Simulation summary

Formula & Space group & System & Functional & Calculated energy gap [eV] \\
\hline
Sc5S6 & C2/m & (010) surface, 16.3 Å film & HSE & 0.00 \\
Co5Ni2 & C2/m & (001) surface, 10.8 Å film & HSE & 0.00 \\
ordered Al$_{1.25}$Ga$_{0.75}$NP & P1 & - & r²SCAN & 0.69 \\
CaPd$_{4}$P$_{2}$ (001) & P4$_{2}$/mnm & 7.4 Å film & HSE & 0.00 \\
MgLa$_{2}$Pt$_{2}$Al$_{3}$ (010) & Cm & 4.3 Å film & HSE & 0.00 \\
CrAl4 & I4/m & (110) surface, 9.1 Å film & GGA-PBEsol & 0.00 \\
RuFeSi (100) & Cmcm & 3.8 Å film & GGA-PBEsol & 0.00 \\
BaSr$_{2}$Fe$_{2}$SnO$_{9}$ & P$\bar{3}$m1 & - & PBEsol+DMFT & 0.00 \\
AgGaP$_{2}$S$_{6}$ & C2 & - & PBEsol+D3(BJ) & 0.98 \\
Mg$_{2}$La$_{8}$In (001) & C2/m & 15.2 Å film & HSE & 0.00 \\
AuAg4In & Cmmm & (100) surface, 8.2 Å film & BEEF-vdW & 0.00 \\
InAlAsSb & P3m1 & (11-20) surface, 6.5 Å film & r²SCAN & 0.88 \\
ordered Cu$_{2}$Si$_{0.5}$Ge$_{0.5}$S$_{3}$ & P1 & - & PBEsol+D3(BJ) & 0.61 \\
BaPtAl$_{2}$ (001) & Cmcm & 11.0 Å film & HSE & 0.00 \\
TiAgIn & C2/m & (100) surface, 14.3 Å film & PBEsol+DMFT & 0.00 \\
ordered Ga$_{0.125}$Al$_{0.875}$Sb & Pmm2 & - & HSE & 1.50 \\
Fe$_{3}$Ni$_{4}$ & Immm & - & PBEsol+DMFT & 0.00 \\
arsenopyrite-type FeAsTe (010) & - & 9.1 Å film & HSE & 1.15 \\
Tl$_{2}$Se$_{5}$ & - & thin film exposing the (010) face, about 12 Å thick & HSE & 0.75 \\
BaTl$_{2}$W$_{2}$O$_{8}$ & R$\bar{3}$m & - & DD-RSH-CAM & 6.11 \\
MgCu$_{2}$SiTe$_{3}$S & Pc & - & GGA-PBEsol & 0.82 \\
Nb$_{4}$VW$_{3}$ & Cmmm & - & HSE & 0.00 \\
NbSnPb & Cc & - & optB88-vdW & 0.00 \\
Ca$_{3}$YZr$_{2}$N$_{6}$ (010) & C2/m & 10.0 Å film & MVS & 0.00 \\